Compound; Method; Ti-Cl bond length in the transition state (breaking bond) [Å]; Transition-state imaginary-mode wavenumber with immobile slab atoms, sign dropped [cm^-1]; net adsorbate charge at the transition state from Bader analysis [e]; Change in forward activation energy on including zero-point energy [eV]
reaction Ti(N(CH3)2)Cl* → Ti(N(CH3)2)* + Cl* on Al-terminated γ-TiAl(110); rev-vdW-DF2; 3.86; 33; -0.81; -0.02
the reaction Ti(NH2)Cl4* → Ti(NH2)Cl3* + Cl* on N/Ti-terminated TiN(100); rev-vdW-DF2; 3.47; 46; -1.21; -0.02